When the boron–fluorine complex (B_Ga–Fᵢ) in wurtzite gallium nitride (charge 0, C1 but nearly Cs symmetry, local vibrational mode: the 7th highest of 7, in a phonon gap) is calculated with r²SCAN, the share of the mode's kinetic energy (on an N 2.00 Å from the defect's F) is 0.31, the share of the mode's kinetic energy (on the defect's F) is 0.23, the share of the mode's kinetic energy (on the defect's B) is 0.07, the share of the mode's kinetic energy (on a nearby Ga) is 0.06, the share of the mode's kinetic energy (on an N 1.63 Å from the defect's B) is 0.03 and the angle of the motion from the c axis (for the defect's F) is 76 degrees.